Simulation summary

When interstitial Ni in wolframite InTaO4 (P2/c) is calculated with the study of a defect (r²SCAN, against HSE06's band edges), the defect formation energy for a midgap Fermi level, minimized over the allowed atomic chemical potentials is 0.52 eV and the nickel interstitial defect formation energy relative to the pure element, with the Fermi level at midgap is 0.52 eV.
We ran DFT-r2SCAN on NiRh₃Al₄ (P4/mmm, #123) and found that its modulus of rigidity (G) is 99 GPa and its Young's modulus E is 257 GPa.
We ran r²SCAN+rVV10 on the V_I× defect in Hg₃InI₄ (Cmcm, #63) and found that its vacancy-induced change in total magnetic moment is 0.00 μ_B.
We ran r²SCAN+rVV10 on Sc₄AsS₃ (I4/mmm, #139) and found that its atomic volume is 18.2 Å^3/atom.
We ran RPBE on a (001)-oriented surface of CaCu₉Ga₄ (I4/mcm, #140) and found that its RPBE adsorption energy of H is -0.027 eV.
We ran DFT-r2SCAN on RhPt₂ (Immm, #71) and found that its mass per unit volume is 18.29 g/cc, its decomposition energy (negative if stable) is -2 meV per atom, its E_coh is 5.63 eV/atom and its electronic DOS g(E_F) is 1.10 per eV per atom.
We ran DFT-r2SCAN on Ba₃AuIn (Fmmm, #69) and found that its magnetic moment per atom is 0.00 μB/atom.
When a (0001)-oriented surface of EuIn₂ (P6₃/mmc, #194) is calculated with DFT-r2SCAN, the surface energy per unit area is 0.82 J m-2.
When cubic perovskite cesium calcium fluoride (Pm3̄m, #221) is calculated with r²SCAN+U, scaled to measurement, the Mn²⁺ emission energy (r2SCAN+U) is 2.23 eV.
We ran B3LYP on Ba₈Sr₇Bi₈In₈TiO₄₈ (P1, #1) and found that its magnetic moment per atom is 0.00 μB/atom.
When Zn₄BeS₅ (I4̄m2, #119) is calculated with r²SCAN+rVV10, the compression modulus is 85 GPa.
When chalcopyrite ZnSiSb₂ is calculated with the study of doping limits (r²SCAN, against HSE06's band edges), the E_CBM − E_pin for n-type doping is 0.59 eV, the p-type Fermi level limit above E_v is -0.27 eV and the doping limit (lesser of n-type and p-type) is -0.27 eV.
We ran DFT-r2SCAN on a (201̄)-oriented surface of La₄Sn₅Si₂ (P2/m, #10) and found that its surface energy per unit area is 0.71 J m-2.
When the (100) surface of HfNbSn (I4/mmm) is calculated with the study of adsorption in HSE06+D4 (starting from r²SCAN's structures), the ΔE_ads of H (HSE06-D4) is -1.629 eV.
When MnFeGaO₄ (Imma, #74) is calculated with DFT-r2SCAN, the magnetic moment per atom is 0.00 μB/atom. In the lab, MnFeGaO4 (spinel, Fd-3m) shows a saturation moment per atom of 0.0786 μB (slowly cooled).
When the (100) surface of Ga3AsTeSe2 (Cm) is calculated with r²SCAN+rVV10, the surface energy per unit area is 0.57 J m-2.